crystal & space group & system & method & remark & result \\
\hline
Mo2RuCuAl8 & Pmm2 & ε_biax = -2% in the (001) plane & PBE & - & density of states within about 0.4 eV of the Fermi level 0.464 states/eV per atom \\
AlTa2C3 & Cmcm & at the lattice parameters of HfTa2C3 & PBE & - & density of states within about 0.4 eV of the Fermi level 0.206 states/eV per atom \\
ordered PtGe0.25Si0.75 & Pmc21 & - & PBE & - & density of states within about 0.4 eV of the Fermi level 0.249 states/eV per atom \\
NbWMo2S8 & P-6m2 & at a pressure of 0.5 GPa & GFN1-xTB (tight binding) & - & density of states within about 0.4 eV of the Fermi level 0.250 states/eV per atom \\
TaNbC & P2/m & - & PBE & - & density of states within about 0.4 eV of the Fermi level 0.388 states/eV per atom; energy relative to the Pm order 1.214 meV/atom \\
FeCoSn2 & P6/mmm & - & r2SCAN & - & density of states within about 0.4 eV of the Fermi level 0.580 states/eV per atom; spin polarisation near the Fermi level -3.05 %; largest spin moment on one atom 2.394 μB \\
In2HfWO7 & Cm & - & PBE & - & density of states within about 0.4 eV of the Fermi level 0.352 states/eV per atom \\
NiIn2S4 & Fd-3m & - & AM05 & - & density of states within about 0.4 eV of the Fermi level 0.668 states/eV per atom; spin polarisation near the Fermi level -29.02 %; largest spin moment on one atom 0.795 μB \\
CoNiCuAl3 & Cmcm & - & PBEsol & - & density of states within about 0.4 eV of the Fermi level 0.488 states/eV per atom \\
Mn2Fe3Ni7 & Fmmm & - & PBEsol & - & density of states within about 0.4 eV of the Fermi level 1.136 states/eV per atom; spin polarisation near the Fermi level -4.88 %; largest spin moment on one atom 2.748 μB \\
In2Ga3AuBi6 & P3m1 & - & LDA & - & density of states within about 0.4 eV of the Fermi level 0.308 states/eV per atom \\
Hf2Zr2Se5Te3 & Pm & +1.2% biaxial strain in the (100) plane & LDA & - & density of states within about 0.4 eV of the Fermi level 0.217 states/eV per atom \\
RhCo3Ni4Al8 & P4/mmm & - & LDA & - & density of states within about 0.4 eV of the Fermi level 0.503 states/eV per atom \\
MoSi2C3 & P3m1 & ε_biax = +1% in the (0001) plane & PBEsol & - & density of states within about 0.4 eV of the Fermi level 0.341 states/eV per atom; energy relative to the unstrained cell 3.232 meV/atom; mean in-plane stress, positive in tension 4.716 GPa \\
Ta5MoC3N3 & P3m1 & -1% strain applied along the [11-20] axis & LDA & - & density of states within about 0.4 eV of the Fermi level 0.341 states/eV per atom; energy relative to the unstrained cell 1.825 meV/atom; uniaxial stress, positive in tension -5.836 GPa \\
BiGaSe2Te & P3m1 & at 1.5 GPa & MS2 & - & density of states within about 0.4 eV of the Fermi level 0.198 states/eV per atom \\
W3NbS4Te4 & P3m1 & ε_biax = +2.4% in the (0001) plane & r2SCAN+D3(BJ) & doubtful & density of states within about 0.4 eV of the Fermi level 0.223 states/eV per atom \\
ordered Hf0.5Zr0.5N & P-6m2 & P-6m2 ordered phase, 50% dissimilar pairs & PBEsol & - & density of states within about 0.4 eV of the Fermi level 0.248 states/eV per atom; energy relative to the P-6m2 order with 25% unlike pairs -1.398 meV/atom \\
Si8Ge7C & F-43m & ε_biax = +1% in the (001) plane & PBEsol & - & density of states within about 0.4 eV of the Fermi level 0.105 states/eV per atom; energy relative to the unstrained cell 1.710 meV/atom; mean in-plane stress, positive in tension 1.452 GPa \\
ZrGa12 & Fm-3m & - & RPBE & - & density of states within about 0.4 eV of the Fermi level 0.387 states/eV per atom \\
K2CuF4 & Fmmm & - & LDA & not the ground state; doubtful & density of states within about 0.4 eV of the Fermi level 0.342 states/eV per atom \\
Ta4BC & I422 & - & MS2 & - & density of states within about 0.4 eV of the Fermi level 0.427 states/eV per atom \\
Ge3Si8C & Cm & -3% strain applied along the [100] axis & PBEsol & - & density of states within about 0.4 eV of the Fermi level 0.096 states/eV per atom; energy relative to the unstrained cell 3.746 meV/atom; uniaxial stress, positive in tension -2.002 GPa \\
Ca3Cu2O4Cl2 & I4/mmm & +2.4% strain along the [001] axis, no transverse cell relaxation & PBE & - & density of states within about 0.4 eV of the Fermi level 0.147 states/eV per atom; energy relative to the unstrained cell 0.191 meV/atom; uniaxial stress, positive in tension 0.410 GPa \\
Ti2Co12P7 & P-6 & - & PBEsol & - & density of states within about 0.4 eV of the Fermi level 0.832 states/eV per atom; largest spin moment on one atom 0.678 μB \\
Fe9NiSn2 & Cmmm & - & PBEsol & - & density of states within about 0.4 eV of the Fermi level 0.924 states/eV per atom; spin polarisation near the Fermi level -36.40 %; largest spin moment on one atom 2.365 μB \\
Hf2CN & C2 & +2.25% biaxial strain in the (001) plane & PBE & - & density of states within about 0.4 eV of the Fermi level 0.238 states/eV per atom; energy relative to the unstrained cell 19.45 meV/atom; mean in-plane stress, positive in tension 11.29 GPa \\
ZrNbCN & P4mm & -3% uniaxial strain along [001] & PBE & - & density of states within about 0.4 eV of the Fermi level 0.372 states/eV per atom; energy relative to the unstrained cell 20.98 meV/atom; uniaxial stress, positive in tension -20.23 GPa \\
γ-brass Cu5Zn8 & - & ε_biax = -0.5% in the (001) plane & PBE & doubtful & density of states within about 0.4 eV of the Fermi level 0.203 states/eV per atom \\
As2PI & P3m1 & - & PBE+D3(BJ) & - & density of states within about 0.4 eV of the Fermi level 0.399 states/eV per atom \\
NbSTe & F-43m & - & PBE+SOC & - & density of states within about 0.4 eV of the Fermi level 0.661 states/eV per atom \\
Cu2SiO4 & I41/amd & -0.75% strain applied along the [001] axis & PBEsol & doubtful & density of states within about 0.4 eV of the Fermi level 0.273 states/eV per atom; uniaxial stress, positive in tension -0.383 GPa \\